DFT (r2SCAN) gives beryllium on the zirconium site (BeZr) in PZT 50/50 (Pb$_{2}$ZrTiO$_{6}$) in R3m (remark: this charge state isn't settled) a shortest Be–O separation, defect charge 0 of 1.54 angstrom and a Δr(Be) from the lattice site, q = 0 of 1.04 angstrom.